First-principles data

We ran ωB97X-D3(BJ) on the gas-phase oxidative addition Ru(Me-amd)2(CO) + CH4 → RuH(Me-amd)2(CH3)(CO) (Me-amd: N,N'-dimethylacetamidinate) and found that its Hirshfeld charge on the Ru in the first reactant is 0.47 e, its C-H distance (reacting bond in the second reactant) is 1.10 Å, its C-H Mayer bond order (reacting bond in the second reactant) is 1.00 and its Hirshfeld charge on the C in the second reactant is -0.17 e.